First-principles data

crystal & symmetry & method & result \\
\hline
Ba4Fe2WMoO12 & C2 & r²SCAN+U shifted to the HSE06 gap & index of refraction at 589 nm for light polarized 7° from the c-axis 1.69; refractive index n_b at 589 nm 2.44; refractive index at 589 nm for light polarized almost perpendicular to the bc plane 3.00 \\
RbCeAuTe₃ & Cmcm & r²SCAN+rVV10 shifted to the HSE06 gap & RI at 589 nm (along a) 3.18; refractive index n_b at 589 nm 3.01; n_c(589 nm) 2.73 \\
K₂HoWO₄(PO₄) & Ibca & r²SCAN shifted to the HSE06 gap & RI at 589 nm (along a) 1.70; refractive index n_b at 589 nm 1.73; n_c(589 nm) 1.71 \\
Fr₂S₂ & Immm & r²SCAN+rVV10 shifted to the HSE06 gap & RI at 589 nm (along a) 1.84; refractive index n_b at 589 nm 2.03; n_c(589 nm) 1.85 \\
Rb2CeCuF8 & P-1 & r²SCAN shifted to the HSE06 gap & index of refraction at 24° to the a-axis for a wavelength of 589 nm 1.55; refractive index at 589 nm nearly normal to the ac plane 1.60; n_c(589 nm) 1.67 \\
lithium zinc silicate (Li₂ZnSiO₄) & Pmn2₁ & r²SCAN shifted to the HSE06 gap & RI at 589 nm (along a) 1.68; refractive index n_b at 589 nm 1.66; n_c(589 nm) 1.67 \\
C₅H₁₁F₃N₂ & P1̄ & r²SCAN+rVV10 shifted to the HSE06 gap & index of refraction at 22° to the a-axis for a wavelength of 589 nm 1.47; index of refraction at 589 nm for light polarized 42° from the c-axis 1.61; index of refraction at 589 nm for light polarized 48° from the c-axis 1.66 \\
C₅H₈N₁₀ & P2₁ & r²SCAN+rVV10 shifted to the HSE06 gap & index of refraction at 24° to the a-axis for a wavelength of 589 nm 1.48; refractive index n_b at 589 nm 1.85; index of refraction at 589 nm for light polarized 37° from the c-axis 1.90 \\
RbHgRhF₆ & P312 & r²SCAN shifted to the HSE06 gap & ordinary refractive index at 589 nm 1.66; n_c(589 nm) 1.53 \\
Fe₃OF₇ & Cc & r²SCAN+U shifted to the HSE06 gap & refractive index n_b at 589 nm 1.59; index of refraction at 589 nm for light polarized 26° from the c-axis 1.66; index of refraction at 45° to the a-axis for a wavelength of 589 nm 1.71 \\
C₇H₈N₄S & P2₁ & r²SCAN+rVV10 shifted to the HSE06 gap & index of refraction at 10° to the a-axis for a wavelength of 589 nm 1.74; refractive index n_b at 589 nm 1.93; index of refraction at 589 nm for light polarized 11° from the c-axis 2.14 \\
Ag(OH)F & P2₁2₁2₁ & r²SCAN shifted to the HSE06 gap & RI at 589 nm (along a) 3.30; refractive index n_b at 589 nm 3.74; n_c(589 nm) 3.65 \\